{"compound": "ZrTaMnRu", "space_group": "P4mm", "method": "r²SCAN", "mean interband ε2 from 800 to 2500 nm": 24}
{"compound": "FeMnBaF₇", "space_group": "C2/c", "method": "r2SCAN+U", "site moments (Fe) [μB]": -4.05}
{"compound": "Bi3AlS6", "space_group": "Cmc21", "method": "r2SCAN+rVV10 shifted to the HSE06 gap", "refractive index at 589 nm (along a)": 3.77, "refractive index at 589 nm (along b)": 3.69, "refractive index at 589 nm (along c)": 3.75}
{"compound": "PtBa₄", "space_group": "P2/m", "method": "r2SCAN+rVV10", "elastic constant (C46) [GPa]": 0.2}
{"compound": "PaMnSbO₆", "space_group": "P-31c", "method": "r2SCAN+U", "electron density of states mass [m_e]": 20, "effective density of conduction states at 300 K [per cm³]": 2.2e+21, "distance to the next conduction band of its spin [eV]": 0.00, "hole mass [m_e]": 4.6, "hole density of states mass [m_e]": 11, "effective density of valence states at 300 K [per cm³]": 8.9e+20}
{"compound": "RhAu2Zn", "space_group": "P4/mmm", "method": "r²SCAN", "mean Bader charge (Rh) [e]": -0.08, "mean Bader charge (Au) [e]": -0.29, "mean Bader charge (Zn) [e]": 0.66}
{"compound": "C₂₇H₃₄N₆RuSi₃", "space_group": "R3", "method": "r2SCAN+rVV10", "electrons per atom (filled shells, N 2p)": 3.6, "band centre from the valence band top (filled shells, N 2p) [eV]": -5.51, "electrons per atom (filled shells, H 1s)": 0.6, "band centre from the valence band top (filled shells, H 1s) [eV]": -5.57, "electrons per atom (filled shells, Ru 4d)": 7.4, "band centre from the valence band top (filled shells, Ru 4d) [eV]": -1.06}
{"compound": "AlMg₁₅", "space_group": "P-6m2", "method": "r²SCAN", "electrons per atom (filled shells, Al 3p)": 3.6, "band centre from the Fermi level (filled shells, Al 3p) [eV]": -2.64}